DFT results

Y at the (10-12)[1-210] symmetric tilt grain boundary in hcp Ru, substituting on the most open Ru site, one solute atom per 0.69 nm²; r2SCAN (remark: this method missed its lab check); E_seg vs. substitutional solute in bulk Ru (E_seg < 0: segregation favored): -1.51 eV